Calculated properties

gas-phase silylation TS for Co(CH2CHCH2)(CO)3 + SiHCl3 → Co(SiCl3)(CO)3 + CH3CHCH2, on the singlet potential energy surface by ωB97X-D3(BJ) => r(Co–C) for the bond being broken 2.11 Å, Co-C Mayer bond order (breaking bond) 0.80, r(H–Si) for the bond being broken 2.50 Å, H-Si Mayer bond order (breaking bond) 0.05, interatomic distance R(Co-Si) of the incipient bond 2.22 Å, Mayer bond order of the forming Co-Si bond 0.87
monoclinic zirconia, aluminum–tantalum defect pair (AlZr–TaZr), charge +1, spin 1/2, about C1 symmetry, nucleus: Zr with 7 O at 2.04 to 2.36 Å, 2.36 Å from the atom with the most spin by DFT-HSE06 (remark: a lower, rearranged state exists; the isotropic part is numerically unsure by about 3 MHz; the isotropic part lacks core polarization) => smallest-magnitude principal value of the ⁹¹Zr hyperfine tensor 7.91 MHz, A(⁹¹Zr) principal value (middle in magnitude) 8.34 MHz, ⁹¹Zr hyperfine interaction tensor eigenvalue of greatest magnitude 9.92 MHz
hydroxylated (001) face of anatase-phase TiO2 bearing 4.7 terminal OH groups per square nanometer, surface Ti atom (bonded to 5 O, and to Cl of the adsorbate; 1.6 Å below the adsorbate-free surface's top heavy atom; one of 3 alike) beside intact adsorbed ZrCl4, surface coverage 0.78 nm⁻² by PBEsol ΔSCF on r2SCAN+rVV10 geometries (remark: its lab check passed, but had no case like this; the real surface's full reconstruction is left out; its calibration, in a metal, may not carry over; less sure, as electrons probably drifted into a level that the hole pulls down; less sure for a transition metal in a compound) => binding energy Eb of the titanium 2p3/2 level with respect to the vacuum level of the surface without adsorbates (calibrated to one measured line) 462.87 eV
MoS2 monolayer, one impact of a neutral 50 eV Ar atom, 55° off-normal incidence, aimed along a line 1.18 Å from one top-layer S atom and 1.53 Å from another, substrate temperature 0 K, depths relative to the highest substrate atom, negative above it by r2SCAN molecular dynamics (remark: one trajectory, not a mean) => potential energy gain after 139.5 fs 11.75 eV, potential energy gain after 679.6 fs 7.31 eV
wurtzite Al0.67Sc0.33N(0001) capacitor with short-circuited Pt(111) electrodes, 8 cation planes thick, ordered alloy with zigzag chains of the rarer cation, fcc Pt strained to fit the film, single domain, with 1/3 O added for each outermost cation at its top interface, polarized toward the top interface, at the interface that the polarization points toward by r2SCAN+rVV10 (remark: not checked against measurements; an interface reacted) => density of atomic contacts across the interface between film-side Sc and electrode-side Pt 10.9 per nm², length of the shortest contact between scandium in the film and platinum in the electrode 2.82 Å, mean contact distance d(Sc_film–Pt_electrode) 2.88 Å
Mo interstitial in a-Ta3N5, charge: +6, configurational average over supercells by DFT-r2SCAN (remark: a learned potential made the glass) => q_Bader(Mo) at the starting point of migration 2.37 e, M_tot (initial state of migration) 0.0 μ_B, shortest interatomic distance to Mo in the initial state of migration 1.83 Å, glass strain energy at the initial minimum of the migration path 8.30 eV
fluorinated (001)-oriented m-HfO2 slab with 7.6 bridge-bonded F atoms per nm², surface Hf atom (bonded to 4 O and 2 F, and to C of the adsorbate; 1.1 Å below the adsorbate-free surface's top heavy atom) beside intact adsorbed SiMe3(NHSiMe3), surface coverage 0.95 nm⁻² by r2SCAN ΔSCF on r2SCAN+rVV10 geometries (remark: its lab check passed, but had no case like this; one of several forms of this termination; the surface is metastable, as it has a lower form; less sure, as electrons probably drifted into a level that the hole pulls down; less sure for a transition metal in a compound) => XPS chemical shift of Hf 4f7/2 from the substrate component 0.13 eV, core-hole screening contribution to the Hf 4f7/2 BE shift relative to the substrate signal 0.18 eV
Ge(100)-(2×1) surface with one OH and one H per dimer (all OH on the same side of the dimer row), etch step (*Ge)2(*GeH)Ge(OH) + HCl(g) → (*Ge)2GeCl(OH) + *GeH2 (HCl breaking the Ge-Ge dimer bond), at the Ge whose 2.51 Å bond ruptures, initially bound to O at 1.80 Å and to Ge at 2.44, 2.45 and 2.51 Å, lateral cell area 1.28 nm² by r2SCAN+rVV10 (remark: this method missed its lab check on barriers; a higher saddle may lie on the way; a lower path may exist; a proton is already shared or passed in the adsorbed state) => activation energy Ea with respect to the adsorbed reactant state 1.64 eV
tetragonal (P42/nmc) Hf0.25Zr0.75O2 with Ba on 3.12% of the cation sites and compensating vacancies on 1.56% of the O sites, stress-free, one quasi-random Zr24Hf7BaO63 cell by r2SCAN+rVV10 => average QTAIM atomic charge of Ba 1.54 e, average QTAIM atomic charge of Zr 2.70 e, average QTAIM atomic charge of Hf 2.72 e, average QTAIM atomic charge of O -1.35 e
molybdenum (Mo) (space group Im-3m), (100) cleavage with Pt replacing Mo atoms at the fracture plane, Pt coverage 2.52 atoms nm⁻² or 1 per 4 primitive 1×1 cells, no net cell charge, cleavage through a 1.58 Å interlayer gap by DFT-r2SCAN (remark: not checked against measurements; r2SCAN probably overstates the clean faces' magnetism) => change in unrelaxed cleavage energy per Pt atom with respect to the pristine crystal -2.23 eV, maximum traction under rigid separation 37.8 GPa, relative change in peak traction with respect to the pure crystal -11.9 %
reaction Ru(Me-amd)2(CO)2* → Ru(Me-amd)2(CO)* + CO* on Ru(10-15) precovered with 1.8 Me-amd per nm², 1.69 nm² cell, Me-amd: N,N'-dimethylacetamidinate by r2SCAN+rVV10//rev-vdW-DF2 (remark: the same calculation in rev-vdW-DF2 missed its lab check on clean surfaces' barriers) => reaction barrier measured from the adsorbed reactant 0.60 eV
vanadium disilicide (VSi2) (space group P6_222), nitrogen interstitial (N_i), N incorporated from NH3 with loss of H2, at its preferred site coordinated to 2 Si and 3 V by RPBE on rescaled r2SCAN geometries (remark: not checked against measurements) => energy of solution ΔE_sol (ZPE not included) 2.93 eV, ZPE-corrected solution energy (ZPE from r2SCAN) 2.54 eV
Sn segregated at the Σ3 (111)[1-10] symmetric tilt grain boundary in fcc Ir, solute swapped for an Ir atom 2.2 Å from the plane of the boundary, one per 0.77 nm² of boundary area by DFT-r2SCAN (remark: this method missed its lab check) => segregation energy relative to a substitutional site in bulk Ir (negative = favorable segregation) -0.10 eV
Rh(CH2CHCH2)3* → Rh(CH2CHCH2)2(CH2CHCH)* + H* on Rh(211) precovered with 2.2 CH2CHCH2/nm², slab area 1.78 × 10⁻¹⁴ cm² per cell by harmonic transition-state theory on r2SCAN+rVV10//rev-vdW-DF2 (remark: the same calculation in rev-vdW-DF2 missed its lab check on clean surfaces' barriers; the slab's lower magnetic state isn't used; may be too fast, as any rise to the separated fragments isn't counted) => log10 of the forward rate constant in s⁻¹ at 200 °C 10.2, log10 of the forward rate constant in s⁻¹ at 300 °C 10.7, log10 of the forward rate constant in s⁻¹ at 400 °C 11.1, common logarithm of the reaction probability per surface collision from the gas phase at 300 °C, layer blocking not included 0.0
Mn interstitial in a-HfO2, q = +1, midgap Fermi level, mean over the most stable site in each supercell by HSE06 on r2SCAN geometries (remark: not checked against measurements; a learned potential made the glass; an electronic state is unsure; the glass settled further in some cells; charge or spin leaves the guest in some cells) => dissolution energy with respect to a free Mn atom -2.58 eV
Pd(111) (clean surface), surface Pd atom (bonded to H and 9 Pd; level with the adsorbate-free surface's top heavy atom; one of 2 alike) beside reacted B2H6 (split into B2H5 (on Pd) and H (on Pd)), surface coverage 0.95 nm⁻² by r2SCAN ΔSCF on r2SCAN+rVV10 geometries (remark: its lab check passed, but had no case like this; other products may be lower) => BE(Pd 3d5/2) relative to the Fermi edge with single-line experimental calibration 335.13 eV, XPS chemical shift of Pd 3d5/2 from the substrate component 0.04 eV, initial-state term of ΔEB(Pd 3d5/2) relative to the substrate line -0.26 eV, core-hole screening contribution to the Pd 3d5/2 BE shift relative to the substrate signal 0.30 eV
monoclinic gallium oxide, hafnium–vacancy defect pair (HfGa–VGa), 4-fold O-coordinated Ga site (mean distance 1.84 Å) and 4-fold O-coordinated Ga site (mean distance 1.84 Å), total magnetic moment 1 μB for q = -1 and 0 μB for q = -2, metastable configuration for q = -2 by HISS (remark: it has rearranged away from the named sites; one charge is never the lowest (negative U)) => mass-weighted displacement ΔQ between charge states -1 and -2 2.75 amu^½ Å, largest atomic displacement between the -1 and -2 charge states 0.19 Å
PtF3/Pt(111) by detailed balance with unit sticking on RPBE//rev-vdW-DF2 (remark: the same calculation in rev-vdW-DF2 missed its lab check on binding energies) => log10 of the desorption rate constant in s⁻¹ at 200 °C -5.7, log10 of the desorption rate constant in s⁻¹ at 300 °C -1.6, log10 of the desorption rate constant in s⁻¹ at 400 °C 1.3
Ni(111) (clean surface), surface Ni atom (bonded to 9 Ni, and to O and C of the adsorbate; 0.1 Å above the adsorbate-free surface's top heavy atom) beside the adsorbed product of the step CoCp(CO)2 → Co(C5H5)(CO)* + CO*, surface coverage 1.20 nm⁻² by r2SCAN ΔSCF on r2SCAN+rVV10 geometries (remark: its lab check passed, but had no case like this; its calibration, in a metal, may not carry over; the product may have lower forms; about the mean of a spin-split line) => BE(Ni 2p3/2) relative to the Fermi edge with single-line experimental calibration 852.06 eV
(0001) face of wurtzite-structure ZnO after hydroxylation, carrying 5.6 OH bridges per nm², surface Zn atom (bonded to 4 O; 1.3 Å below the adsorbate-free surface's top heavy atom; one of 2 alike) beside intact adsorbed H2O, surface coverage 0.92 nm⁻² by r2SCAN on r2SCAN+rVV10 geometries (remark: the slab has an unscreened polarization field; a bond of the surface opens) => ground-state QTAIM charge of Zn 1.29 e, QTAIM charge of Zn in the presence of the core hole, including the hole's charge 1.85 e, CLS_max − CLS_min for Zn 2p3/2 over like atoms (initial state) 0.08 eV
Si3N4 capped with SiO2, N atom (bonded to 1 H at 1.01 Å and 2 Si at 1.70 Å; 3.1 Å from the defect's centre; 4.2 Å into the amorphous Si3N4 from the interface) at a Si dangling bond (backed by three N) with added Br (charge 0; 2.6 Å into the amorphous Si3N4 from the interface) in a stack by PBEsol ΔSCF on HSE06 geometries (remark: atoms' shifts narrowly missed their lab check; one small model of the interface) => nitrogen 1s binding energy minus its average over the interior of the amorphous Si3N4 lacking the defect 0.07 eV, initial-state N 1s CLS vs. the mean line of the defect-free a-Si3N4 interior -0.39 eV, screening contribution to the N 1s binding-energy shift with respect to the average inside the a-Si3N4 without the defect 0.46 eV
the reaction NH3* + Br* → NH2* + HBr* on Si-terminated HfSi(210) (axes b < c < a) by rev-vdW-DF2 (remark: this method missed its lab check; a lower path, on which other bonds change too, may exist) => activation barrier with respect to the separately adsorbed reactants 2.13 eV
wurtzite GaN with Zn on 37.5% of the cation sites and W on 12.5% of the cation sites, stress-free, one quasi-random Ga24Zn18W6N48 cell by DFT-HSE06 (remark: not checked against measurements) => kt² 0.9 %
initially bare diamond(100), with symmetric dimers (2×1), after adsorbing 7.9 HF per nm², removal of one surface atom as CF4(g), periodic surface cell, 1.01 nm² in area by RPBE//r2SCAN+rVV10 (remark: not checked against measurements; an upper bound; r2SCAN+rVV10's magnetism here may be an artefact) => ΔE_removal at the most favorable site found, with any ligands drawn from the surface 7.17 eV
amorphous oxide of In and Ga in the atomic ratio 1:5, In atom (bonded to 5 O at 2.04 to 2.60 Å), quenched structure 3, no defects by HSE06 on r2SCAN geometries (remark: such values missed their lab check, which had only other elements; a learned potential made the glass; the sign means little, as η is near 1) => ¹¹⁵In quadrupolar coupling constant C_Q -217 MHz
surface obtained from clean α-Al2O3(1-102) by exchanging 4.1 O/nm² for 2 F apiece, reaction O(surface) + 2 HF(g) → 2 F(surface) + H2O(g), periodic surface cell, 1.22 nm² in area by HSE06//r2SCAN+rVV10 (remark: not checked against measurements; a rebuilt layer, which a real surface needn't reach) => avg. reaction energy, zero to current coverage -2.09 eV, avg. reaction energy, initial coverage 1.6 nm⁻², final coverage as stated -2.14 eV
uncovered Re(0001) surface, reaction H2O → OH* + H* (dissociative adsorption), slab model with a 1.05 nm² lateral cell by rev-vdW-DF2//r2SCAN+rVV10 (remark: not checked against measurements) => adsorption energy before reaction, E(adsorbed) − E(separated) -0.58 eV, E(product) − E(separated reactants) -1.43 eV
adsorbed SiHCl2 on the Ni-terminated δ-phase Ni2Si(100) slab (lattice parameters b < a < c) with a preadsorbed CH2CHCH2 coverage of 2.9 nm⁻², slab area 1.05 × 10⁻¹⁴ cm² per cell by rev-vdW-DF2 => q_Bader(ads) -0.16 e, adsorption-induced work function change 0.53 eV, highest harmonic wavenumber of the adsorbate 2101 cm^-1
non-crystalline In–Ga–Zn oxide with [In]:[Ga]:[Zn] = 1:4:1, O atom (bonded to 3 Ga at 1.85 to 1.86 Å), quenched structure 6, no defects by HSE06 on r2SCAN geometries (remark: such values missed their lab check; a learned potential made the glass) => C_Q (e²qQ/h) of ¹⁷O 5.30 MHz
solid Au(CNtBu)(CF3) (CF3 has SMILES F[C-](F)F), molecular crystal, space group P21/c, 8 formula units per primitive cell, an ordered model of a disordered crystal by PBE0-D4//rev-vdW-DF2 (remark: the same calculation in rev-vdW-DF2 missed its lab check on differences between like compounds; melting and decomposition are ignored; this method overstates metal-organics' vapor pressures, on average over tenfold; a very soft mode may overstate the entropy and pressure) => log10 vapour pressure (Pa) at 25 °C -1.9, log10 vapour pressure (Pa) at 75 °C 0.6, log10 vapour pressure (Pa) at 125 °C 2.4, log10 vapour pressure (Pa) at 175 °C 3.8, sublimation point at 1 Torr 389 K
OH/H-terminated Si(100)-(2×1) (one of each per dimer, all OH on the same side of the dimer row), S atom (in F2S, which has no bond to the surface; bonded to 2 F; accepting an H bond from O) of reacted SF4 (split into F2S (with no bond to the surface) and 2 × F (on Si)), surface coverage 0.85 nm⁻² by r2SCAN ΔSCF on r2SCAN+rVV10 geometries (remark: not checked against measurements; the surface is metastable, as it has a lower form; other products may be lower) => initial-state component of the S 2p3/2 binding energy shift with respect to S coordinated by 4 F atoms in gaseous SF4 -3.69 eV
C interstitial near the interface of SiO2 on the (0001) and (000-1) faces of 4H-SiC, model 3, 5.4 Å into the 4H-SiC from interface 2, the C face, (000-1), of 4H-SiC against SiO2, bonded to 1 C + 2 Si at charge +2, bonded to 4 Si at charge -2, Fermi level at the VBM of 4H-SiC, against graphite by DFT-HSE06 (remark: one site in one model; not checked against measurements) => defect formation energy in charge state +2 4.16 eV, defect formation energy in charge state +1 4.94 eV, defect formation energy in charge state 0 6.47 eV, defect formation energy in charge state -1 9.14 eV